r2SCAN meta-GGA run on SiC (F-43m), Ga on Si's site at the C core of the 30° Shockley partial, Burgers vector 1/6⟨112⟩, line along ⟨110⟩, glide plane (111), core structure: glide set, with its core atoms paired along the line, one defect per 12.3 Å of line (remark: not checked against measurements) finished: transition level above the bulk valence band (0/-1, at the core) = 0.59 eV, transition level above the bulk valence band (0/-1, in the bulk) = 0.17 eV